Simulation summary

Sc4SbTe4 (space group C2/m) (-2% uniaxial strain along [001]) was studied in r2SCAN meta-GGA (remark: without LO-TO splitting), where its maximum zone-center phonon frequency (no LO-TO splitting) equals 231 cm-1.